Simulation summary

1. ZrPtCu2 (space group P4/mmm): OFR2 V/N 15 Å³ per atom
2. InB5P3Sb3 (space group P3m1): PBEsol+D3(BJ) D(E) averaged from about 0.4 eV below to about 0.4 eV above EF 0.151 states/eV per atom
3. Pb2MgSnSe4 (space group P2/m), +1.5% strain applied along the [010] axis: LDA calculated band gap 0.0 eV
4. Al2NP (space group R3m), -3% equibiaxial strain in (0001): r2SCAN a-axis lattice constant 3.354 angstrom, unit cell dimension c 17.60 angstrom, density 2.875 g/cm^3, average distance from each atom to its closest neighbor 2.006 angstrom, shortest P–neighbor distance in the first coordination shell 2.224 angstrom, maximum first-shell bond length around phosphorus 2.334 angstrom
5. AsSb3Se3Te3 (space group Pm): LDA (remark: doubtful: the gap is so narrow that the bands may be crossed or inverted) calculated band gap 0.1 eV
6. K3F2Br (space group Immm), +1.5% strain applied along the [100] axis: r2SCAN V/N 25 Å³ per atom
7. MgSc2Pd3 (space group P4/mmm), at 5 GPa: PBEsol (remark: doubtful) D(E) averaged from about 0.2 eV below to about 0.2 eV above EF 0.479 states/eV per atom
8. Cs3TaS2Se2 (space group Fmm2), +2% biaxial strain parallel to (001), zero out-of-plane strain: PBEsol (remark: without LO-TO splitting) highest phonon wavenumber at q = 0 (without LO–TO splitting) 426 cm^-1
9. K2Rb2SSe (space group P4mm): PBEsol (remark: without LO-TO splitting) highest phonon wavenumber at q = 0 (without LO–TO splitting) 193 cm^-1
10. cubic boron arsenide (space group F-43m), [110]–[001] shear strain: +5.4%: WC calculated band gap 0.8 eV [observed: unstrained BAs (zincblende, F-43m): band gap = 1.82 eV]
11. Sr2ZrPdO6 (space group Fm-3m): r2SCAN highest Gamma-point phonon wavenumber of the calculated cell 824.6 cm^-1
12. Rb2NbF4 (space group I4/mmm): PET-MAD-S 1.6 (machine-learned potential) (remark: without LO-TO splitting) highest phonon wavenumber at q = 0 (without LO–TO splitting) 519 cm^-1
13. ordered Mg0.75Zn0.25O (space group Pm-3m), at 10 GPa: LDA V/N 9 Å³ per atom
14. anti-ThCr2Si2-type Er2BiO2 (space group I4/mmm): r2SCAN formation energy -2.6 eV/atom
15. CaZnGa2Al (space group I-4m2), +3% equibiaxial strain in (001): PET-OMAD-S (machine-learned potential) lowest optical phonon frequency at Γ (imaginary shown as negative) 60.20 cm^-1
16. CsCuSe (space group Cmcm), -2.4% strain applied along the [100] axis: PBEsol+U calculated band gap 2.0 eV
17. MgCd2Zn2O5 (space group R3m): r2SCAN lowest optical phonon frequency at Γ (imaginary shown as negative) 32.36 cm^-1
18. HfNb2Au9 (space group P-3m1): r2SCAN V/N 18 Å³ per atom
19. weberite-type La3TaO7 (space group Cmcm), -1% uniaxial strain along [100]: GW (G0W0 from r2SCAN) calculated band gap 5.4 eV [observed: unstrained La3TaO7 (orthorhombic weberite, Cmcm): band gap = 4.6 eV]
20. FrInTe2 (space group P63/mmc): MS0 hole effective mass mh* harmonically averaged over directions 0.504 m_e
21. Mo2RuRh3Si2 (space group I4mm): PBEsol V/N 13 Å³ per atom
22. Mg3HgZn2S2Se4 (space group P1): PBEsol G_VRH 19.07 GPa, isotropic Young's modulus in the Voigt–Reuss–Hill (VRH) scheme 51.40 GPa, highest Gamma-point phonon wavenumber of the calculated cell 338.1 cm^-1, energy of mixing ΔE_mix (reference states: Mg2ZnSSe2 and Hg2ZnSSe2, both in space group Imm2) 1.016 meV/atom, ν_VRH 0.348, vL (polycrystal) 4.247 km s⁻¹
23. CsGaAsH (space group P3m1): PBEsol V/N 24 Å³ per atom
24. YLuCo4Ge4 (space group Cmmm): PBEsol+DMFT maximum long-time d-shell magnetic moment in the paramagnetic phase 0.181 Bohr magnetons, largest instantaneous d-shell magnetic moment 1.406 Bohr magnetons, mass enhancement factor 1.328
25. MnCo2Pb (space group Fm-3m): LDA magnetic moment 1.3 Bohr magnetons per atom
26. TlRbSe (space group F-43m): BEEF-vdW lowest optical phonon frequency at Γ (imaginary shown as negative) 56.83 cm^-1
27. MgZn5Te6 (space group P3m1), +1.6% biaxial strain in the (10-10) plane, other dimensions held: TPSSh calculated minimum direct band gap 1.918 eV
28. tribarium silicate (space group P-43m): MACE-MPA-0+D3(BJ) (machine-learned potential) vL (polycrystal) 4.770 km s⁻¹, speed of sound (shear waves, polycrystal) 2.494 km s⁻¹, θD from elastic constants 313.0 K
29. Ag2GaInO4 (space group P-3m1): PET-MAD-S 1.6 (machine-learned potential) lowest optical phonon frequency at Γ (imaginary shown as negative) 26.03 cm^-1, direction-averaged lattice contribution to the thermal conductivity at 300 K 10.52 W/(m·K), in-plane (⊥ c) lattice thermal conductivity at 300 K 10.35 W/(m·K), c-axis κ_lat at 300 K 10.85 W/(m·K), lattice thermal conductivity (κxx + κyy + κzz)/3 at 300 K with one isotope per element 10.58 W/(m·K)
30. Fe2SiGe (space group P4/mmm): LDA V/N 11 Å³ per atom
31. HfZr2C2 (space group R-3m): PET-MAD-S 1.6 (machine-learned potential) G_VRH 88.61 GPa, isotropic Young's modulus in the Voigt–Reuss–Hill (VRH) scheme 213.7 GPa, elastic stiffness c11 290.6 GPa, elastic stiffness c12 57.23 GPa, elastic stiffness c13 40.14 GPa, elastic stiffness c33 241.1 GPa
32. Pb2SnS2Te (space group P-3m1), +2.4% uniaxial strain along [0001]: TASK calculated band gap 0.8 eV